CuSeCN (P63mc) was studied in r²SCAN+rVV10, where its mass per unit volume equals 3.65 g/cm³, its energy relative to competing phases equals 376 meV atom⁻¹ and its cohesive energy per atom equals 4.56 eV per atom.